First-principles data

SnZrO3 (P4mm) | r²SCAN+rVV10 | m<sub>e</sub>*: 0.33 m_e
V<sub>2</sub>Mo<sub>2</sub>O<sub>11</sub> (R-3m, rhombohedral), -1.5% strain applied along the [0001] axis | r²SCAN+D3(BJ)-ATM | m<sub>e</sub>*: 0.69 m_e
MgHgF<sub>4</sub> (Cmmm, orthorhombic) | GLLB-SC | m<sub>e</sub>*: 0.67 m_e
TaNbO<sub>5</sub> (Cmcm, orthorhombic), at 8 gigapascals | DFT (PBE) (remark: doubtful) | m<sub>e</sub>*: 0.53 m_e